Q: What does DFT (PBEsol) give for a neutral P vacancy in CuPt-ordered InP0.5As0.5 (28 atoms per supercell)?
A: The average outward relaxation of the first-neighbor shell around the defect is -0.244 Å and the largest displacement magnitude among host-lattice atoms is 0.780 Å.

Q: What does optB88-vdW give for rhombohedral ordered PbTe0.5S0.5(11-20) (No. 166) (film thickness 10.9 Å)?
A: The ionization potential (IP) is 4.48 eV.

Q: What does r2SCAN+SOC give for alpha-tin(111) (No. 227) (11.5 Å slab, dangling bonds saturated with H)?
A: The ionization potential (IP) is 4.64 eV.

Q: What does DFT (PBE) give for orthorhombic ordered TiGa0.5Al0.5(110) (No. 47) (film thickness 11.6 Å)?
A: The vacuum work function is 4.27 eV.

Task: estimate the PBE+D3(BJ) result for a Sn-for-Bi substitution (next to 6 Se) in monoclinic Bi2Sb2Se3Te3 (No. 8) (1-in-6 replacement).
Answer: ΔE_sub 0.11 eV

Task: estimate the DFT (PBE) result for a Zn-for-Au substitution in pyrite-type gold diantimonide (12.5% Zn doping).
Answer: density of electronic states g(E) within roughly 0.4 eV on either side of the Fermi level 0.416 states/eV per atom

Q: What does DFT (PBE) give for orthorhombic WPtNi(100) (No. 44) (film thickness 6.8 Å)?
A: The vacuum work function is 4.39 eV.

Q: What does HSE06@PBE give for orthorhombic zinc monoantimonide(010) (No. 61) (film thickness 3.9 Å)?
A: The calculated minimum vertical band gap is 1.749 eV.